{"formula": "intermediate in the aqueous cleavage of the Si-H bond of Si-H at a corner of a ten-atom cage cut from silicon and capped with H, as on a (111) face (a cluster model of silicon) by OH⁻", "case": "3 further explicit waters, etchant at 1 mol/L, associative path; at this point: adduct", "xc": "ωB97M-V/SMD//B3LYP-D4", "bond order (Wiberg) of the Si–H linkage to the departing fragment": 0.90, "intrinsic atomic orbital partial charge on the central silicon atom [e]": 0.52, "charge of the departing H atom in the intrinsic atomic orbital basis [e]": -0.15, "bond order (Wiberg) of the new Si–O linkage": 0.50}
{"formula": "gas-phase EI fragmentation pathway InCl2(AsH3) + e⁻ → [InCl2]⁺ + AsH3 + 2e⁻", "xc": "r2SCAN-D4//ωB97X-D3(BJ)", "remark": "not checked against measurements", "thermochemical threshold at 0 K [eV]": 8.61}
{"formula": "a-GaZnO (Ga:Zn = 2:1)", "case": "O vacancy holding one H (charge 0; as H on metal; the missing O was bonded to 2 Ga and 1 Zn; nearest metals Ga at 1.7 Å, Ga at 2.1 Å, Zn at 2.2 Å, Ga at 3.1 Å and Ga at 3.3 Å)", "xc": "HSE06 on r2SCAN geometries", "remark": "not checked against measurements; a learned potential made the glass; it may ionize in a larger cell; this form is never the stable one in HSE06", "rms EPR linewidth ΔB_rms (whole pattern, In, Ga and H hyperfine structure) [mT]": 140.0, "standard deviation of the full EPR spectrum due to In, Ga and H hyperfine splittings excluding the largest-contributing nucleus [mT]": 2.6, "unpaired-spin participation ratio relative to the cell size (about 170 atoms)": 0.025}
{"formula": "L12 Al3Sc", "case": "aluminum-site vacancy", "xc": "DFT-r2SCAN", "remark": "not checked against measurements", "minimum principal component of the elastic dipole tensor (positive = expansive) [eV]": -1.1, "P2, elastic dipole tensor eigenvalue with P1 ≤ P2 ≤ P3 (positive for expansion) [eV]": -1.1, "largest principal value of the elastic dipole tensor (positive for lattice expansion) [eV]": 0.8}
{"formula": "InGaZnO4 (amorphous, quench rate = 270 K/ps)", "case": "12 O atoms (those within 4 Å of the defect) at an O vacancy holding one H (charge -1; as H on metal; the missing O was bonded to 1 In, 1 Ga and 1 Zn; nearest metals Zn at 1.5 Å, Ga at 2.0 Å, In at 2.8 Å, In at 3.2 Å and Ga at 3.3 Å)", "xc": "DFT-r2SCAN", "remark": "not checked against measurements; a learned potential made the glass; it may ionize in a larger cell; metals trap two of the electrons, and in HSE06 such forms are almost never as stable as charge +1; without the cell's charged background, about 0.2 eV higher per unit of positive charge", "average defect-induced change in the initial-state O 1s binding energy of the same atoms [eV]": -0.08}
{"formula": "orthorhombic YF3", "case": "tin-for-yttrium substitution", "xc": "r2SCAN with HSE06 band edges", "remark": "the carriers may be the host's own; a charge may not be stable; this method missed its lab check", "lowest stable charge state [e]": -3}
{"formula": "Si", "case": "pair made of the hydrogen interstitial and a substitutional tin dopant, N↑ − N↓ equivalent to 1 μB at q = 0 and 0 μB at q = -1", "xc": "DD-r2SCAN", "remark": "one charge is never the lowest (negative U); such barriers missed their lab check, and real ones can be far lower", "ΔEb for electron capture, q = 0 (classical, from potential energy curves along the configuration coordinate) [eV]": 0.61, "electron capture barrier from Marcus theory (initial charge state 0) [eV]": 0.52, "Marcus barrier for valence-band hole capture by the -1 charge state [eV]": 0.57}
{"formula": "NH adsorbate layer on the Si termination of TiSi(210) (axis convention b < c < a)", "case": "0.97 nm² surface supercell", "xc": "rev-vdW-DF2", "remark": "not checked against measurements", "ΔEf per adsorbate at 12.3 nm^-2 vs. NH3(g) and H2(g), mean [eV]": -0.45}